With hybrid DFT (HSE06), we obtain for AgGa2AsSeS [C2221] (remark: doubtful: it includes the strain energy of another functional's geometry) an energy of mixing from AgGa2AsSe2 and AgGa2AsS2 in the I-4m2 structure of -1.484 meV/atom.